Computed values

crystal	space group	method	average volume per atom [Å³/atom]
Co2 Fe1 N1 Pd1	P4/mmm	HSE06	11.5